Simulation summary

Calculations on an extra Ir atom in amorphous GeO2 (charge +3, mean over cells' lowest sites) with r²SCAN (remark: this method missed its lab check; a learned potential made the glass) yield a distance from Ir to its nearest atom of 1.91 Å. With r²SCAN, we obtain for interstitial Ir in amorphous Ga2O3 (charge +1, mean over cells' lowest sites) (remark: this method missed its lab check; a learned potential made the glass) a distance from Ir to its nearest atom of 1.98 Å.